Simulation summary

HSE06 hybrid DFT predicts that O on N's site next to Si on B's site in h-BN (space group P63/mmc) (at the measured lattice, charge +1, spin 1/2, about Cs symmetry, nucleus: Si with 2 N at 1.68 Å and 1 O at 1.75 Å, part of the defect and with the most spin) has a net spin within the atom's Voronoi cell of 0.582 electrons, a s-projected spin magnetization within the atom's PAW sphere of 0.119 electrons, a N$_p$↑ − N$_p$↓ in the atom's PAW sphere of 0.178 electrons and a d-orbital spin population in the atom's PAW sphere of 0.010 electrons.
transition-state theory on r²SCAN+rVV10 predicts that the etch step (*Si)3SiCl + H2O(g) → (*Si)3Si(OH) + HCl(g) (H2O replacing Cl) on chlorine-terminated silicon (111) with one Si-Cl bond per top-layer atom (1.15 nm² surface cell) (remark: this method missed its lab check on barriers) has a log10 of the elementary-step rate per free surface site in s⁻¹ from the gas at p = 1 Torr and T = 25 °C of -14.6, a log10 of the elementary-step rate per free surface site in s⁻¹ from the gas at p = 1 Torr and T = 250 °C of -7.7, a log10 of the elementary-step rate per free surface site in s⁻¹ from the gas at p = 1 Torr and T = 600 °C of -4.0 and a decadic logarithm of the barrier-crossing rate constant in s⁻¹ from the adsorbed state at 25 °C of -8.0.
r²SCAN+rVV10 predicts that the etch step (*N)3SiF + HF(g) → (*N)2SiF2 + *NH (HF breaking the Si-N back bond, with a neighbouring group of the surface as the proton's relay) on β-Si$_3$N$_4$(10-10) with 4.5 × 10¹⁴ NH$_2$/cm² and 4.5 × 10¹⁴ NH/cm² (1.32 nm² surface cell) has a computed electronic band gap of the thin slab prior to the step, with surface states included of 4.27 eV and a computed thin-slab band gap including surface states with the products adsorbed of 4.18 eV.
rev-vdW-DF2 gives F absorbed interstitially just under the Si-terminated TaSi$_2$(10-12) surface (F coverage 4.9 atoms/nm² (5 per cell), most weakly bound atom at its most stable site 2.15–4.3 Å below the surface, the rest staying adsorbed) (remark: a host atom moved far off its site) a ν$_{min}$(F) (lowest of 3 modes, fixed host) of 200 1/cm, a F local vibrational mode (LVM) frequency, middle of three, host frozen of 284 1/cm and a frequency ν of the stiffest of the three localized F modes with the host held fixed of 390 1/cm.
DFT (PBEsol) gives a Ge dopant on an Al site in cubic aluminum antimonide (space group #216) (q = -1, Ge displaced from the lattice site on relaxation, similar to a vacancy–interstitial complex) (remark: from a small supercell, whose images affect the defect strongly) a smallest eigenvalue of the on-site force-constant matrix of Ge of 3.8 eV/Å², an on-site IFC of Ge (intermediate axis) of 7.6 eV/Å² and an on-site IFC of Ge (stiffest axis) of 7.6 eV/Å².
r²SCAN+rVV10 gives the band of the bend of GeH bonded to three Si (2 modes per cell) at the reacting site before the step Si-H* + Hf(NEtMe)4 → Si-Hf(NEtMe)3* + HNEtMe on Si$_{0.5}$Ge$_{0.5}$(100)-(2×1) with the single dangling bond of every dimer atom passivated by H (cell area 1.2 nm²) (remark: one random arrangement of the alloy) a min. harmonic freq. in the band of 560 1/cm and a harmonic wavenumber of the highest mode in the band of 571 1/cm.
r²SCAN+rVV10 predicts that a free-standing (0001) film of 6 cation layers cut from hexagonal (P-3m1) La2O3 (indexed on a 3.9 × 3.9 × 6.1 Å cell, 2×2 cell, bare, doped with 1 Y for La per 53 Å² cell, dopants in the outermost cation layer) (remark: not checked against measurements; the k-mesh can miss a band edge) has an ionisation potential of the dopant-side surface of 5.58 eV, an ionization potential on the side away from the dopants of 5.70 eV, an electron affinity χ on the dopant side of 1.21 eV, a far-side electron affinity of 1.34 eV and a computed bandgap (counting any surface states) of 4.37 eV.
HSE06 ΔSCF gives a C atom (bonded to 1 C at 1.37 Å and 2 Si at 1.78 Å; bonded to the added C; 5.9 Å into the 4H-SiC from the interface at the Si face (0001) of 4H-SiC) at interstitial C (charge 0; spin moment 2 μB; 6.8 Å into the 4H-SiC from the interface at the Si face (0001) of 4H-SiC) in a stack of SiO2 on the polar faces of 4H-SiC (remark: atoms' shifts narrowly missed their lab check; one small model of the interface; the mean of any spin-split line) a C 1s binding energy shift with respect to the same atom without the defect of -0.33 eV.
harmonic transition-state theory on rev-vdW-DF2 gives the reaction NiCp(NO)* → Ni(NO)* + (Cp)* on Ni(111) (remark: this method missed its lab check on barriers; only an estimate, as no saddle converged) a base-10 logarithm of the forward reaction rate constant in s⁻¹ at 200 °C of 6.8, a base-10 logarithm of the forward reaction rate constant in s⁻¹ at 300 °C of 7.7, a base-10 logarithm of the forward reaction rate constant in s⁻¹ at 400 °C of 8.4 and a common logarithm of the reaction probability per molecule striking the surface from the gas at 300 °C of 0.0.
r2SCAN meta-GGA predicts that ZrO$_2$ in the polar orthorhombic (Pca2₁) phase with anion-site N (3.12%) and compensating vacancies on 1.56% of the O sites (Zr$_{32}$O$_{61}$N$_2$ cell, energetically most favorable orientation of this phase when held to the polar phase's (001) plane at +2% equibiaxial strain) (remark: not checked against measurements) has a total energy difference with respect to the Pca2_1 ferroelectric film of -14.9 meV per formula unit.
optB88-vdW//rev-vdW-DF2 gives the reaction Ru(dmbd)(CO)2* → Ru(dmbd)(CO)* + CO* on Al/Ru-terminated RuAl(110) (dmbd: 2,3-dimethylbutadiene) (remark: this method puts whole depositions too far uphill) an energy of reaction with all species adsorbed separately of -0.40 eV.
RPBE//r²SCAN+rVV10 predicts that the reaction Hf(dmae)* + F* + Hdmae(g) → Hf(dmae)2* + HF(g) (dmae = 2-dimethylaminoethoxide) at a top Hf atom (originally bonded to 6 F) on HfF4(100) (1.52 nm² cell) (remark: not checked against measurements; a state may be metastable) has a reaction energy of ligand uptake of 1.17 eV.
DFT (PBEsol) predicts that Ga-doped rock-salt MgO (2 Ga replacing Mg, 1 Mg vacancy, 16 formula units) (most favorable arrangement found, cell and ions relaxed, space group I4/mmm, referred to pseudo-cubic axes a ≤ b ≤ c) (remark: the same calculation in PBEsol on the r2SCAN+rVV10 structure missed its lab check) has a clamped-ion permittivity ε$_∞$,a of 3.31, a high-frequency dielectric constant along b of 3.31 and an ε$_∞$ (E ∥ c) of 3.37.
HSE06 on r²SCAN geometries gives a Zn atom (neighbours O at 1.92, 1.94 and 1.98 Å; H at 1.79 Å; nearest metal Ga at 2.89 Å; 1.79 Å from the defect) at an O vacancy holding one H (charge -1; as H on metal; the missing O was bonded to 1 In, 1 Ga and 1 Zn; nearest metals Ga at 1.5 Å, In at 1.8 Å, Zn at 2.3 Å, In at 3.4 Å and Ga at 3.6 Å) in non-crystalline In–Ga–Zn oxide with [In]:[Ga]:[Zn] = 1:4:1 (remark: such values missed their lab check; a learned potential made the glass; metals trap two of the electrons, and in HSE06 such forms are almost never as stable as charge +1) a nuclear quadrupole coupling constant C_Q of ⁶⁷Zn of 33.6 MHz and a η$_Q$ of 0.28.
r2SCAN meta-GGA predicts that a Ge dangling bond (backed by two Si and one Ge) near the interface of SiO2 on relaxed Si0.5Ge0.5(001) (1.4 Å into the Si0.5Ge0.5 from interface 1, total charge 0, reaction: Ge-F + H2O → Ge-OH + HF) (remark: one path at one site in one model; not checked against measurements) has an energy barrier from the initial state to the transition state of 1.00 eV, a back-reaction barrier, E$_b$,rev of 0.80 eV and an E$_{FS}$ − E$_{IS}$ of 0.20 eV.
harmonic transition-state theory on r²SCAN+rVV10//rev-vdW-DF2 predicts that the reaction Ni(iPr-dad)2* → Ni(iPr-dad)* + iPr-dad* on Al/Ni-terminated NiAl(110) precovered with 21.9 Ni per nm² (1.64 nm² cell, iPr-dad: 1,4-diisopropyl-1,4-diazabutadiene) (remark: the same calculation in rev-vdW-DF2 missed its lab check on clean surfaces' barriers; may include the slab's own magnetism; the barrier may be far too high, as the path may not begin at the reactant's lowest pose; the program warned about an electronic state; DFT didn't follow the whole path; may be too fast, as any rise to the separated fragments isn't counted) has a base-10 logarithm of the forward reaction rate constant in s⁻¹ at 200 °C of 4.5, a base-10 logarithm of the forward reaction rate constant in s⁻¹ at 300 °C of 6.1 and a base-10 logarithm of the forward reaction rate constant in s⁻¹ at 400 °C of 7.2.
DD-PBE0 on HSE06 geometries gives a Hf dopant on an Al site neighboring a Ca dopant on an Al site in alpha-alumina (charge +1, spin 1/2, about C1 symmetry, nucleus: Ca with 6 O at 2.06 to 2.41 Å, part of the defect, 4.07 Å from the atom with the most spin) (remark: the isotropic part lacks core polarization) an isotropic ⁴³Ca hyperfine coupling a of -13.2 MHz and an anisotropic ⁴³Ca hyperfine constant b (A∥ = a + 2b) of -3.54 MHz.
r²SCAN+rVV10 gives Zn_1 on monolayer MoTe$_2$ a closest Te separation at the energetically most favourable adsorption site of 3.44 angstrom, a h$_{ad}$ at the global-minimum site (zero at the clean surface's outermost atom) of 2.77 angstrom, a Bader charge in the ground-state adsorption site of 0.04 e and an adatom local spin magnetic moment, magnitude, by Hirshfeld analysis at the energetically most favorable site of 0.00 μB.
rev-vdW-DF2 on r²SCAN+rVV10 geometries predicts that the reaction La-O + NH3 → La-NH2 + H-O of one molecule with one La-O bond in amorphous La$_2$Hf$_2$O$_7$ network (one typical reaction site, bond length 2.57 Å, first shell of the attacked La: 6 O, of the leaving O: 4 La at 97°, 98° and 146° to the bond) (remark: the same calculation in r2SCAN+rVV10 missed its lab check on reaction energies; a learned potential made the glass; other bonds change too; the search is unsure in glasses with a metal; the attacked bond doesn't fully break) has a Δ$_r$E relative to the infinitely separated molecule and glass, negative if exoergic of 1.05 eV.
HISS gives an O dopant on a N site neighboring a Li dopant on a Ga site in wurtzite gallium nitride (space group #186) (M$_{tot}$ = 1 μ_B at q = 0, M$_{tot}$ = 0 μ_B at q = -1) (remark: such barriers missed their lab check, and real ones can be far lower) a height of the crossing point above the initial-state minimum in the configuration coordinate diagram, electron capture at q = 0 of 1.10 eV, a Marcus electron-capture barrier, q = 0 of 1.12 eV and a Marcus barrier for hole capture in charge state -1 of 0.02 eV.
rev-vdW-DF2 predicts that the band of the Ga-O stretch of OH bonded to Ga (the higher in wavenumber of 2 such; one mode per cell) at the reacting site before the step O-H* + Si(OEt)4 → O-Si(OEt)3* + EtOH on amorphous InGaZnO$_4$ with a surface OH density of 6.9 nm⁻² (cell area 1.2 nm²) (remark: not checked against measurements; one small patch, and a learned potential made the glass) has an IR band intensity per simulation cell (electric field along the surface normal) of 26 km/mol.
HSE06 ΔSCF on r²SCAN geometries predicts that a hydroxyl's O at interstitial H (charge +1) in non-crystalline In–Ga–Zn oxide with [In]:[Ga]:[Zn] = 2:1:2 (remark: a learned potential made the glass; some sites aren't minima in HSE06; some sites include a lasting rearrangement of the glass) has a 1σ width of the O 1s core-level shift (CLS) distribution for 28 sites of 0.39 eV.
B2GP-PLYP-D3(BJ)//ωB97X-D3(BJ) gives the gas-phase dissociation ScH(OiPr)2 → Sc(OiPr)2 + H (remark: not checked against measurements) a BDE at 0 K of 3.00 eV.
r2SCAN meta-GGA gives an O atom (bonded to 1 Ga and 3 Zn at 1.87 to 2.11 Å) in amorphous oxide of Ga and Zn in the atomic ratio 1:1 (undefected host, quenched structure no. 7) (remark: such values missed their lab check; a learned potential made the glass) a ¹⁷O QCC (C_Q) of 2.34 MHz and a η$_Q$ of 0.38.